{"formula": "ZrF4 (zirconium tetrafluoride)", "sg": "P-1", "xc": "r²SCAN shifted to the HSE06 gap", "static index of refraction (electronic only)": 1.59, "optical dielectric constant": 2.54, "n at 589 nm": 1.61, "static electronic birefringence": 0.044, "optical anisotropy Δn (589 nm)": 0.045, "Abbe number (ν_d)": 74, "expt.": "ZrF4 (monoclinic, C2/c): refractive index 1.59 (at 589 nm)"}
{"formula": "CeHgV2O8", "sg": "I-4m2", "xc": "r²SCAN shifted to the HSE06 gap", "static index of refraction (electronic only)": 2.26, "optical dielectric constant": 5.11, "n at 589 nm": 2.40, "static electronic birefringence": 0.126, "optical anisotropy Δn (589 nm)": 0.139, "Abbe number (ν_d)": 10}
{"formula": "K3Sm2HoTe6", "sg": "C2/m", "xc": "r²SCAN+rVV10 shifted to the HSE06 gap", "static index of refraction (electronic only)": 2.50, "optical dielectric constant": 6.27, "n at 589 nm": 2.82, "static electronic birefringence": 0.181, "optical anisotropy Δn (589 nm)": 0.332, "absorption threshold for vertical transitions at α = 1 μm⁻¹ [eV]": 2.78}
{"formula": "Zn3Mn3O8", "sg": "C2/m", "xc": "r²SCAN+U shifted to the HSE06 gap", "static index of refraction (electronic only)": 2.29, "optical dielectric constant": 5.26, "n at 589 nm": 2.48, "static electronic birefringence": 0.097, "optical anisotropy Δn (589 nm)": 0.084, "absorption threshold for vertical transitions at α = 1 μm⁻¹ [eV]": 1.89}
{"formula": "AgBi4F13", "sg": "I-4", "xc": "r²SCAN shifted to the HSE06 gap + SOC", "static index of refraction (electronic only)": 1.82, "optical dielectric constant": 3.31, "n at 589 nm": 1.85, "static electronic birefringence": 0.014, "optical anisotropy Δn (589 nm)": 0.017, "Abbe number (ν_d)": 39}
{"formula": "Cs5Nb2S4Cl9", "sg": "Immm", "xc": "r²SCAN+rVV10 shifted to the HSE06 gap", "static index of refraction (electronic only)": 1.94, "optical dielectric constant": 3.76, "n at 589 nm": 2.01, "static electronic birefringence": 0.099, "optical anisotropy Δn (589 nm)": 0.154, "absorption threshold for vertical transitions at α = 1 μm⁻¹ [eV]": 3.39}
{"formula": "V(C4O4)F·2H2O", "sg": "P21/c", "xc": "r²SCAN+U+rVV10 shifted to the HSE06 gap", "static index of refraction (electronic only)": 1.79, "optical dielectric constant": 3.22, "n at 589 nm": 1.85, "static electronic birefringence": 0.432, "optical anisotropy Δn (589 nm)": 0.500, "Abbe number (ν_d)": 18}
{"formula": "RbCeMnS3", "sg": "Cmcm", "xc": "r²SCAN+rVV10 shifted to the HSE06 gap", "static index of refraction (electronic only)": 2.02, "optical dielectric constant": 4.08, "n at 589 nm": 2.08, "static electronic birefringence": 0.155, "optical anisotropy Δn (589 nm)": 0.184, "Abbe number (ν_d)": 22}